Simulation summary

With RPBE ΔSCF on r²SCAN+rVV10 geometries, we obtain for a surface Ru atom (bonded to 9 Ru, and to Al and C of the adsorbate; 0.1 Å above the adsorbate-free surface's top heavy atom; one of 2 alike) beside intact adsorbed AlMe2Cl on bare Ru(0001) surface (at a coverage of 0.99/nm²) (remark: its lab check passed, but had no case like this; at best metastable, as a reacted form is lower) a BE(Ru 3d5/2) relative to the Fermi edge with single-line experimental calibration of 279.70 eV and a Ru 3d5/2 core-level shift with respect to the substrate line of -0.29 eV.
Calculations on a Ru atom (in C10H9Ru; bonded to 8 C, and to 2 Al and 2 Ru of the surface) of reacted RuCp2 (split into C10H9Ru (on Al and Ru) and H (on Ru)) on clean (110) surface of RuAl (at a coverage of 1.00/nm²) with r²SCAN ΔSCF on r²SCAN+rVV10 geometries (remark: its lab check passed, but had no case like this; its calibration, in a metal, may not carry over; other products may be lower; less sure for a transition metal in a compound) yield a BE(Ru 3d5/2) relative to the Fermi edge with single-line experimental calibration of 280.06 eV.